Computed values

| Formula | System | Theory | Remark | Result |
|---|---|---|---|---|
| *CH₃CHCH → *CH₃CCH + *H on the Al/Rh-terminated RhAl(110) facet | - | optB88-vdW//rev-vdW-DF2 | not checked against measurements | Δ_rE for separately adsorbed species -0.38 eV |
| the reaction cyclo[C(CH2CH3)(SiCl3)CHCHCHCH]* → (EtCp)* + SiCl3* on Ni/Si-terminated NiSi(111) | - | RPBE//rev-vdW-DF2 | not checked against measurements | Δ_rE for separately adsorbed species -1.25 eV |
| the reaction RuO(Me-amd)* → RuO* + Me-amd* on Ru(0001) | Me-amd: N,N'-dimethylacetamidinate | optB88-vdW//rev-vdW-DF2 | this method puts whole depositions too far uphill | Δ_rE for separately adsorbed species 0.08 eV |
| cyclo[C(CH)CHCHCHCH]* → cyclo[C(C)CHCHCHCH]* + H* on Rh(111) | - | optB88-vdW//rev-vdW-DF2 | not checked against measurements | Δ_rE for separately adsorbed species 0.06 eV |
| porous methylated silica glass (SiCOH) containing two CH3 groups per three Si (modeled by Si₂₇C₁₈O₄₅H₅₄) | reaction Si-CH3 + HCl → Si-Cl + CH4 of one molecule with one Si-CH3 bond, averaged over 3 representative bonds | r2SCAN on r2SCAN+rVV10 geometries | the same calculation in r2SCAN+rVV10 missed its lab check on reaction energies; the glass is a bond-switching model | final-state energy relative to the free reactant molecule and pristine glass (by-product in the gas phase, negative if exoergic) -1.03 eV |
| *Ta(CO)₃ → *Ta(CO)₂ + *CO on the Al-terminated (110) facet of Al₃Ta | - | RPBE//rev-vdW-DF2 | this method puts whole depositions too far uphill | Δ_rE for separately adsorbed species 1.03 eV |
| reaction Co(acac)* + H* → Co* + Hacac* on Co/Si-terminated CoSi(100) | Hacac: acetylacetone (enol), acac: acetylacetonate | optB88-vdW//rev-vdW-DF2 | this method puts whole depositions too far uphill | Δ_rE for separately adsorbed species 0.80 eV |
| *CHCHCHCH(CH)O + *O → *CHCHCHCH(C)O + *OH on Mo(111) | - | r2SCAN+rVV10//rev-vdW-DF2 | not checked against measurements | Δ_rE for separately adsorbed species -0.08 eV |